Computed values

compound, space group, system, functional, remark, softest optical mode frequency at q = 0 (negative if unstable) [cm^-1]
CrTiWN3, P3m1, -, PET-OMat-S (machine-learned potential), -, 63.58
Au4KLaO8, I-4, -, MACE-MPA-0+D3(BJ) (machine-learned potential), -, 91.03
C5Ti4V, R-3m, -, GFN1-xTB (tight binding), -, 121.3
Sr2ZrTiO6, Amm2, -, MACE-MPA-0 (machine-learned potential), -, 62.34
In3Pd, Immm, -, DFT (PBEsol), -, 48.30
BaO6SrZr2, Pmm2, -, rigid-ion Morse (force field), doubtful, 75.73
tellurium-I, -, -, PBEsol+D3, -, 82.57
CIn2N, R-3m, -, PET-OMat-S (machine-learned potential), -, 105.3
Pb2ZrNbO6, Fm-3m, -, MACE-MPA-0 (machine-learned potential), -, -132.6
wurtzite gallium arsenide, P63mc, "ε = +3.6% along [11-20], all other strain components zero", Tersoff (force field), -, 96.85
AlGaIn4N6, P3m1, -, PET-OMat-S (machine-learned potential), -, 52.54
hcp copper, -, pressure: 3 GPa, DFT (PBEsol), -, 115.1
L10 TiGa, P4/mmm, +2.4% uniaxial strain along [001], DFT (PBE), -, 181.7
WSSe, -, "sheet, +1.5% biaxial strain in its plane", DFT (PBEsol), -, 200.3
PtSe4Zr, P2/m, -, PET-OMAD-S+D3(BJ) (machine-learned potential), -, -91.79
InAuSb2, P3m1, -, DFT (PBEsol), -, 25.22